Calculated properties

amorphous SiO2 with 4.1 Si-CH3 per nm², etch step (*O)3Si(CH3) + HF(g) + NH3(g) → (*O)3SiF + CH4(g) + NH3(g) (HF replacing CH3, with NH3 as the proton's relay), at the Si that starts bonded to O at 1.61, O at 1.64, O at 1.66 and C at 1.84 Å, whose 1.84 Å bond breaks, 1.45 nm² cell / r2SCAN+rVV10 (remark: may include the release of crowding strain; one patch of a glass that a learned potential made; one site of one small amorphous model) / slab HOMO energy vs. vacuum after reaction, with any gas-phase product removed: -7.38 eV / vacuum-referenced energy of the slab's lowest unoccupied state after reaction and desorption of any volatile product: -1.38 eV / change in perpendicular dipole moment per cell from the starting surface to the end of the step (positive towards the vacuum, any evolved gas removed): -0.23 e Å
gas-phase dissociation ZnMeI⁻ → ZnMe⁻ + I / ωB97M-V//ωB97X-D3(BJ) (remark: not checked against measurements) / reaction energy for dissociation at 0 K: 2.99 eV
gas-phase dissociative ionization e⁻ + ZnMe(iPr) → Zn(iPr)⁺ + CH3 + 2 e⁻ / ωB97M-V//ωB97X-D3(BJ) (remark: not checked against measurements) / thermodynamic threshold energy at 0 K: 9.80 eV
hafnon (HfSiO₄), Si-site Sn / G0W0@r2SCAN + r2SCAN relaxation energies (remark: the host's gap may be too narrow; not converged with the cell's size; not checked against measurements) / (0/2-) level relative to the valence band maximum: 5.83 eV
β-Si3N4(0001) with 6.0 NH2 and 6.0 NH per nm², reaction N-Hf(NH2)(NEtMe)2* + NH3 → N-Hf(NH2)2(NEtMe)* + HNEtMe (co-reactant's ligand exchange; following N-H* + Hf(NEtMe)4 → N-Hf(NEtMe)3* + HNEtMe and then N-Hf(NEtMe)3* + NH3 → N-Hf(NH2)(NEtMe)2* + HNEtMe; the grafted Hf is bonded to one NH and one NH2 of the surface), 1.50 nm² cell / ωB97M-V//r2SCAN+rVV10 (remark: r2SCAN+rVV10 missed its lab check on barriers) / forward reaction barrier from the adsorbed state: 1.02 eV / ETS − E(separated reactants): 0.46 eV / reverse activation energy from the adsorbed products: 0.56 eV / overall energy barrier including desorption (largest rise from any state to a later one): 1.07 eV
an isolated pair of neutral Ca and Kr atoms, lowest electronic state found / scalar-relativistic r2SCAN / energy of the highest occupied orbital at an internuclear distance of 0.6 Å: -5.33 eV / energy of the highest occupied orbital at an internuclear distance of 0.7 Å: -4.26 eV / energy of the highest occupied orbital at an internuclear distance of 0.8 Å: -2.82 eV / energy of the highest occupied orbital at an internuclear distance of 0.9 Å: -1.86 eV / energy of the highest occupied orbital at an internuclear distance of 1 Å: -3.02 eV / energy of the highest occupied orbital at an internuclear distance of 1.1 Å: -2.75 eV
N-doped amorphous In-Ga-O (one N_O, In:Ga = 1:5), at an O site with original bond lengths of 1.87 and 1.94 Å (Ga–O) and 2.16 Å (In–O), EF at the CBM, relative to ½N₂ and ½O₂ / HSE06 (remark: a learned potential made the glass; not checked against measurements, and a related check on crystals missed; one site in one model; includes a lasting rearrangement of the glass) / defect formation energy, q = +1: 5.77 eV
layered hexagonal (held flat) Al0.67Sc0.33N with Ge on 6.25% of the cation sites and compensating vacancies on 2.08% of the cation sites, stress-free, one quasi-random Al28Sc16Ge3N48 cell / LDA (remark: not checked against measurements) / a lattice parameter: 3.415 Å / c-axis lattice parameter: 4.243 Å
TMGa adsorbed on the clean Ta(110) surface, coverage 0.81 × 10¹⁴ cm⁻², molecular state / r2SCAN+rVV10 (remark: this method missed its lab check; at best metastable, as a reacted form is lower in r2SCAN+rVV10) / adsorption energy (negative if bound): -2.16 eV
a-TiO₂ slab with 4.1 surface OH per nm², reaction [C5H5N]H* + Hf(NMe2)4 → [C5H5N]Hf(NMe2)3* + HNMe2 (Hf(NMe2)4 = tetrakis(dimethylamido)hafnium) at a full inhibitor layer of pyridine (bound by pyridine + H* → C5H6N*; 1.4 per nm²), supercell area of 1.46 nm² / rev-vdW-DF2//r2SCAN+rVV10 (remark: not checked against measurements; a lower path may exist; one patch of a glass that a learned potential made; the reference layer relaxed to a lower form; the top may be a constrained point on the way into the layer) / energy of the transition state with respect to the separated reactants: -0.47 eV
amorphous mixed oxide of indium, gallium and zinc in the atomic proportions 10:1:1, Ga atom (neighbours O at 1.80, 1.83 and 1.84 Å; nearest metal Ga at 3.06 Å; 1.93 Å from the defect) with the most spin in its sphere at an O vacancy (charge +1; the missing O was bonded to 2 Ga and 1 Zn; nearest metals Ga at 1.8 Å, Ga at 1.9 Å, Zn at 2.1 Å, Ga at 3.2 Å and In at 3.5 Å) / HSE06 on r2SCAN geometries (remark: not checked against measurements; a learned potential made the glass; it may ionize in a larger cell; this method's Ga and In couplings were 30 to 70% too small in two measured radicals; the isotropic part lacks core polarization; this form is never the stable one in HSE06) / isotropic ⁶⁹Ga hyperfine interaction A_iso: 709 MHz / principal value of A(⁶⁹Ga) with the smallest magnitude: 665 MHz / ⁶⁹Ga hyperfine tensor eigenvalue of second-largest magnitude: 668 MHz / largest-magnitude ⁶⁹Ga A-tensor principal component: 793 MHz
Y–O bond cleavage in Y(OH)F(H₂O)-OY(OH)₂(H₂O) (a cluster model of Y₂O₃) by H₃PO₄ in aqueous solution, explicit solvation by 3 further H2O, 1 mol dm⁻³ etchant, mechanism in which the metal first coordinates the new ligand / r2SCAN-D4/SMD//B3LYP-D4 (remark: this method missed its lab check; the vibrations don't confirm a saddle; the metal has fewer neighbors than in many solids, so may react far more easily than its film; the metal may hold too few waters; ωB97M-V's barriers on metals are below measured ones; forms with a further bridge, which can be much lower, were left out) / Gibbs free energy barrier at 25 °C (largest rise from the reactants or any preceding minimum): 29.0 kJ/mol / log10 of the per-bond transition state theory rate in s⁻¹ at 25 °C in 1 M etchant: 7.7